{"formula": "Ir2AgZn4", "sg": "Cmmm", "xc": "PBEsol", "lowest optical phonon frequency at Γ (imaginary shown as negative) [cm-1]": 62.49, "electron-phonon coupling strength λ": 0.167, "mean free path l_e of conduction electrons at 300 K [nm]": 24.15}
{"formula": "Sc2AuO2", "sg": "I4/mmm", "xc": "PBEsol", "remark": "without LO-TO splitting", "highest Γ-point phonon frequency [cm-1]": 593}
{"formula": "Cu2ZnI4", "sg": "I-42m", "xc": "r2SCAN+D3(BJ)", "static dielectric constant": 7}
{"formula": "Cs2LaBiTe4", "sg": "P2/m", "xc": "PBEsol", "lowest optical phonon frequency at Γ (imaginary shown as negative) [cm-1]": 28.92, "average electronic part of the relative permittivity": 8.199, "n_∞ (orientational average)": 2.864}